{"formula": "trigonal SrHgF3 (strontium mercury fluoride)", "sg": "P-3m1", "xc": "DFT (r2SCAN)", "crystallographic density Dx [g/cm3]": 6.38, "decomposition energy ΔEd (compound minus competing phases) [meV per atom]": 39, "crystal binding energy relative to isolated atoms [eV atom⁻¹]": 4.03}
{"formula": "orthorhombic HfClF3", "sg": "Pnma", "xc": "DFT (r2SCAN)", "calculated VBM–CBM gap [eV]": 4.02}
{"formula": "monoclinic Na2PdP2 (sodium palladium phosphide)", "sg": "P21/c", "xc": "r²SCAN+rVV10", "enthalpy of formation [eV atom⁻¹]": -0.58}
{"formula": "monoclinic HfZrO2F4", "sg": "C2", "case": "NM calculation", "xc": "DFT (r2SCAN)", "enthalpy of formation [eV atom⁻¹]": -3.92}
{"formula": "orthorhombic BaC2O4F2", "sg": "Ccce", "xc": "DFT (r2SCAN)", "atomic volume [A^3/atom]": 13.6}
{"formula": "cubic Mg3NF3", "sg": "Pm-3m", "xc": "hybrid DFT (HSE06)", "calculated VBM–CBM gap [eV]": 5.41}
{"formula": "tetragonal Eu2HfO4Cl2", "sg": "I4/mmm", "xc": "the free ion's multiplets", "μ_eff (free f ion, 300 K) [μ_B]": 3.1}
{"formula": "orthorhombic BaNiNpN3 (barium nickel neptunium nitride)", "sg": "Cmcm", "xc": "DFT (r2SCAN)", "crystallographic density Dx [g/cm3]": 8.57, "crystal binding energy relative to isolated atoms [eV atom⁻¹]": 5.21, "total density of states (TDOS) at EF [per eV per atom]": 0.192}
{"formula": "cubic Li2Mg3Te4 (lithium magnesium telluride)", "sg": "P-43m", "xc": "a fit to the RPA's screening (on r²SCAN's bands)", "inverse screening length μ [Å⁻¹]": 1.10}
{"formula": "tetragonal RhPb3 intermetallic", "sg": "I-42m", "xc": "DFT (LDA)", "crystallographic density Dx [g/cm3]": 13.00, "total density of states (TDOS) at EF [per eV per atom]": 0.65}
{"formula": "rhombohedral Zn3TeO6", "sg": "R-3", "xc": "DFT-PBE", "enthalpy of formation [eV atom⁻¹]": -1.23}
{"formula": "BaMn2O4", "sg": "P21/m", "xc": "r²SCAN+U+rVV10", "enthalpy of formation [eV atom⁻¹]": -2.38}
{"formula": "orthorhombic FeS2", "xc": "DFT (r2SCAN)", "enthalpy of formation [eV atom⁻¹]": -0.52, "experiment": "formation enthalpy -169.4 kJ/mol, or -0.5852 eV/atom (marcasite, 298 K)"}
{"formula": "tetragonal Hf2VO6 (hafnium vanadium oxide)", "sg": "P42/mnm", "xc": "DFT-PBE", "net magnetic moment μ [Bohr magnetons per atom]": 0.11}
{"formula": "CsLuMnS3", "sg": "Cmcm", "xc": "DFT (r2SCAN)", "atomic volume [A^3/atom]": 27.0}
{"formula": "tetragonal Ta2NbNi9 intermetallic", "sg": "I4/mmm", "xc": "DFT (r2SCAN)", "crystallographic density Dx [g/cm3]": 11.32, "decomposition energy ΔEd (compound minus competing phases) [meV per atom]": 3, "crystal binding energy relative to isolated atoms [eV atom⁻¹]": 5.67, "total density of states (TDOS) at EF [per eV per atom]": 0.37}